Calculated properties

- calcium rhodium antimonide (Ca₂Rh₃Sb) in R3̄m, #166: DFT (PBEsol) average DOS within approximately ±0.2 eV of the Fermi level 0.570 states/eV per atom, modulus of rigidity (Hill average) 51.83 GPa, Hill Young's modulus EH 136.1 GPa, single-crystal elastic constant C11 195.4 GPa, single-crystal elastic constant C12 67.30 GPa, single-crystal elastic constant C13 86.89 GPa